Calculations on a free pair of neutral fluorine and iridium atoms (head-on impact, CM-frame energies, lowest electronic state obtained) with scalar-relativistic CCSD(T) (remark: not checked against measurements) yield a distance of closest approach (at 1000 eV) of 0.503 Å and a distance of closest approach (at 3000 eV) of 0.3432 Å.

With scalar-relativistic r²SCAN, we obtain for a free pair of neutral aluminum and technetium atoms (head-on impact, CM-frame energies, lowest electronic state obtained) (remark: not checked against measurements; r2SCAN's free Tc atom has a configuration that isn't the lowest in CCSD(T)) a distance of closest approach (at 1 eV) of 1.765 Å, a distance of closest approach (at 3 eV) of 1.673 Å, a distance of closest approach (at 10 eV) of 1.491 Å, a distance of closest approach (at 30 eV) of 1.261 Å and a distance of closest approach (at 100 eV) of 0.995 Å.

Calculations on a free pair of neutral nitrogen and platinum atoms (head-on impact, CM-frame energies, lowest electronic state obtained) with scalar-relativistic PBE0 (remark: not checked against measurements; lacks spin-orbit coupling, which matters here) yield a distance of closest approach (at 1 eV) of 1.354 Å, a distance of closest approach (at 3 eV) of 1.310 Å, a distance of closest approach (at 10 eV) of 1.209 Å, a distance of closest approach (at 30 eV) of 1.061 Å and a distance of closest approach (at 100 eV) of 0.860 Å.

With scalar-relativistic CCSD(T), we obtain for a free pair of neutral calcium and bismuth atoms (head-on impact, CM-frame energies, lowest electronic state obtained) (remark: not checked against measurements; lacks spin-orbit coupling, which matters here; less sure, as one determinant describes the pair poorly) a distance of closest approach (at 1 eV) of 2.387 Å.

Calculations on a free pair of neutral lithium and antimony atoms (head-on impact, CM-frame energies, lowest electronic state obtained) with scalar-relativistic MP2 (remark: not checked against measurements) yield a distance of closest approach (at 1 eV) of 1.868 Å, a distance of closest approach (at 3 eV) of 1.681 Å, a distance of closest approach (at 10 eV) of 1.340 Å, a distance of closest approach (at 30 eV) of 1.036 Å, a distance of closest approach (at 100 eV) of 0.761 Å and a distance of closest approach (at 300 eV) of 0.534 Å.

With scalar-relativistic r²SCAN, we obtain for an isolated pair of neutral Hg atoms (lowest electronic state found, head-on collision, by centre-of-mass energy) (remark: not checked against measurements) a distance of closest approach (at 1000 eV) of 0.804 Å and a distance of closest approach (at 3000 eV) of 0.603 Å.

With scalar-relativistic CCSD(T), we obtain for a free pair of neutral iron and hafnium atoms (head-on impact, CM-frame energies, lowest electronic state obtained) (remark: not checked against measurements) a distance of closest approach (at 300 eV) of 0.834 Å.

With scalar-relativistic CCSD(T), we obtain for a free pair of neutral titanium and technetium atoms (head-on impact, CM-frame energies, lowest electronic state obtained) (remark: not checked against measurements) a distance of closest approach (at 30 eV) of 1.207 Å, a distance of closest approach (at 100 eV) of 0.997 Å, a distance of closest approach (at 1000 eV) of 0.584 Å and a distance of closest approach (at 3000 eV) of 0.4019 Å.

Calculations on an isolated pair of neutral Na and Ru atoms (lowest electronic state found, head-on collision, by centre-of-mass energy) with scalar-relativistic CCSD(T) (remark: not checked against measurements) yield a distance of closest approach (at 1 eV) of 1.926 Å, a distance of closest approach (at 3 eV) of 1.755 Å, a distance of closest approach (at 10 eV) of 1.482 Å, a distance of closest approach (at 30 eV) of 1.232 Å, a distance of closest approach (at 100 eV) of 0.956 Å and a distance of closest approach (at 300 eV) of 0.708 Å.

Calculations on a free pair of neutral zinc and selenium atoms (head-on impact, CM-frame energies, lowest electronic state obtained) with scalar-relativistic ωB97M-V (remark: not checked against measurements) yield a distance of closest approach (at 1 eV) of 1.776 Å, a distance of closest approach (at 3 eV) of 1.668 Å, a distance of closest approach (at 10 eV) of 1.481 Å, a distance of closest approach (at 30 eV) of 1.261 Å, a distance of closest approach (at 100 eV) of 1.006 Å and a distance of closest approach (at 300 eV) of 0.799 Å.

With scalar-relativistic r²SCAN, we obtain for a free pair of neutral chlorine and arsenic atoms (head-on impact, CM-frame energies, lowest electronic state obtained) (remark: not checked against measurements) a distance of closest approach (at 1000 eV) of 0.516 Å and a distance of closest approach (at 3000 eV) of 0.3422 Å.

Calculations on an isolated pair of neutral Si and Te atoms (lowest electronic state found, head-on collision, by centre-of-mass energy) with scalar-relativistic PBE0 (remark: not checked against measurements) yield a distance of closest approach (at 1 eV) of 1.756 Å, a distance of closest approach (at 3 eV) of 1.698 Å, a distance of closest approach (at 10 eV) of 1.561 Å, a distance of closest approach (at 30 eV) of 1.349 Å, a distance of closest approach (at 100 eV) of 1.051 Å and a distance of closest approach (at 300 eV) of 0.800 Å.

With scalar-relativistic PBE0, we obtain for a free pair of neutral calcium and antimony atoms (head-on impact, CM-frame energies, lowest electronic state obtained) (remark: not checked against measurements) a distance of closest approach (at 1000 eV) of 0.605 Å and a distance of closest approach (at 3000 eV) of 0.4125 Å.

Calculations on a free pair of neutral aluminum and arsenic atoms (head-on impact, CM-frame energies, lowest electronic state obtained) with scalar-relativistic PBE0 (remark: not checked against measurements) yield a distance of closest approach (at 1 eV) of 1.765 Å, a distance of closest approach (at 3 eV) of 1.657 Å, a distance of closest approach (at 10 eV) of 1.457 Å, a distance of closest approach (at 30 eV) of 1.206 Å, a distance of closest approach (at 100 eV) of 0.913 Å and a distance of closest approach (at 300 eV) of 0.692 Å.

With scalar-relativistic Hartree-Fock, we obtain for a free pair of neutral chlorine and rhenium atoms (head-on impact, CM-frame energies, lowest electronic state obtained) (remark: not checked against measurements) a distance of closest approach (at 300 eV) of 0.832 Å, a distance of closest approach (at 1000 eV) of 0.593 Å and a distance of closest approach (at 3000 eV) of 0.4193 Å.

With scalar-relativistic PBE0, we obtain for an isolated pair of neutral Cr and Ba atoms (lowest electronic state found, head-on collision, by centre-of-mass energy) (remark: not checked against measurements) a distance of closest approach (at 1000 eV) of 0.617 Å and a distance of closest approach (at 3000 eV) of 0.4418 Å.

With scalar-relativistic LDA, we obtain for an isolated pair of neutral Si and Hg atoms (lowest electronic state found, head-on collision, by centre-of-mass energy) (remark: not checked against measurements) a distance of closest approach (at 1000 eV) of 0.581 Å and a distance of closest approach (at 3000 eV) of 0.4061 Å.

With scalar-relativistic Hartree-Fock, we obtain for a free pair of neutral silicon and cobalt atoms (head-on impact, CM-frame energies, lowest electronic state obtained) (remark: not checked against measurements) a distance of closest approach (at 1000 eV) of 0.4544 Å and a distance of closest approach (at 3000 eV) of 0.3006 Å.

Calculations on a free pair of neutral rubidium and cadmium atoms (head-on impact, CM-frame energies, lowest electronic state obtained) with scalar-relativistic r²SCAN (remark: not checked against measurements) yield a distance of closest approach (at 1 eV) of 2.673 Å, a distance of closest approach (at 3 eV) of 2.269 Å, a distance of closest approach (at 10 eV) of 1.835 Å, a distance of closest approach (at 30 eV) of 1.499 Å, a distance of closest approach (at 100 eV) of 1.176 Å and a distance of closest approach (at 300 eV) of 0.923 Å.

With scalar-relativistic MP2, we obtain for an isolated pair of neutral Ru and Xe atoms (lowest electronic state found, head-on collision, by centre-of-mass energy) (remark: not checked against measurements) a distance of closest approach (at 3000 eV) of 0.518 Å.

Calculations on an isolated pair of neutral Ag and Ba atoms (lowest electronic state found, head-on collision, by centre-of-mass energy) with scalar-relativistic ωB97M-V (remark: not checked against measurements) yield a distance of closest approach (at 1000 eV) of 0.729 Å and a distance of closest approach (at 3000 eV) of 0.527 Å.

Calculations on a free pair of neutral nickel and hafnium atoms (head-on impact, CM-frame energies, lowest electronic state obtained) with scalar-relativistic MP2 (remark: not checked against measurements; lacks spin-orbit coupling, which matters here) yield a distance of closest approach (at 100 eV) of 1.043 Å.

With scalar-relativistic ωB97M-V, we obtain for an isolated pair of neutral Zn and Ga atoms (lowest electronic state found, head-on collision, by centre-of-mass energy) (remark: not checked against measurements) a distance of closest approach (at 1000 eV) of 0.562 Å and a distance of closest approach (at 3000 eV) of 0.3927 Å.

Calculations on a free pair of neutral palladium and lead atoms (head-on impact, CM-frame energies, lowest electronic state obtained) with scalar-relativistic LDA (remark: not checked against measurements; lacks spin-orbit coupling, which matters here) yield a distance of closest approach (at 1 eV) of 1.914 Å, a distance of closest approach (at 3 eV) of 1.852 Å, a distance of closest approach (at 10 eV) of 1.712 Å, a distance of closest approach (at 30 eV) of 1.521 Å and a distance of closest approach (at 100 eV) of 1.261 Å.

With scalar-relativistic r²SCAN, we obtain for a free pair of neutral oxygen and molybdenum atoms (head-on impact, CM-frame energies, lowest electronic state obtained) (remark: not checked against measurements) a distance of closest approach (at 1 eV) of 1.303 Å, a distance of closest approach (at 3 eV) of 1.263 Å, a distance of closest approach (at 10 eV) of 1.167 Å, a distance of closest approach (at 30 eV) of 1.022 Å, a distance of closest approach (at 100 eV) of 0.827 Å and a distance of closest approach (at 300 eV) of 0.643 Å.

With scalar-relativistic Hartree-Fock, we obtain for a free pair of neutral lithium and mercury atoms (head-on impact, CM-frame energies, lowest electronic state obtained) (remark: not checked against measurements) a distance of closest approach (at 1 eV) of 2.139 Å, a distance of closest approach (at 3 eV) of 1.779 Å, a distance of closest approach (at 10 eV) of 1.384 Å, a distance of closest approach (at 30 eV) of 1.074 Å, a distance of closest approach (at 100 eV) of 0.783 Å and a distance of closest approach (at 300 eV) of 0.554 Å.

Calculations on a free pair of neutral germanium and bismuth atoms (head-on impact, CM-frame energies, lowest electronic state obtained) with scalar-relativistic Hartree-Fock (remark: not checked against measurements) yield a distance of closest approach (at 300 eV) of 0.944 Å, a distance of closest approach (at 1000 eV) of 0.698 Å and a distance of closest approach (at 3000 eV) of 0.510 Å.

With scalar-relativistic MP2, we obtain for an isolated pair of neutral Cr and In atoms (lowest electronic state found, head-on collision, by centre-of-mass energy) (remark: not checked against measurements) a distance of closest approach (at 1 eV) of 2.100 Å, a distance of closest approach (at 3 eV) of 1.940 Å, a distance of closest approach (at 10 eV) of 1.677 Å, a distance of closest approach (at 30 eV) of 1.407 Å, a distance of closest approach (at 300 eV) of 0.837 Å and a distance of closest approach (at 1000 eV) of 0.608 Å.

With scalar-relativistic MP2, we obtain for a free pair of neutral manganese and nickel atoms (head-on impact, CM-frame energies, lowest electronic state obtained) (remark: not checked against measurements; less sure, as one determinant describes the pair poorly; far from CCSD(T), as second order isn't enough) a distance of closest approach (at 10 eV) of 1.326 Å.

Calculations on a free pair of neutral beryllium and potassium atoms (head-on impact, CM-frame energies, lowest electronic state obtained) with scalar-relativistic ωB97M-V (remark: not checked against measurements) yield a distance of closest approach (at 1000 eV) of 0.2762 Å and a distance of closest approach (at 3000 eV) of 0.1518 Å.

With scalar-relativistic r²SCAN, we obtain for an isolated pair of neutral Li and Kr atoms (lowest electronic state found, head-on collision, by centre-of-mass energy) (remark: not checked against measurements) a distance of closest approach (at 1000 eV) of 0.2914 Å and a distance of closest approach (at 3000 eV) of 0.1702 Å.

With scalar-relativistic LDA, we obtain for a free pair of neutral krypton and antimony atoms (head-on impact, CM-frame energies, lowest electronic state obtained) (remark: not checked against measurements) a distance of closest approach (at 1000 eV) of 0.684 Å and a distance of closest approach (at 3000 eV) of 0.4801 Å.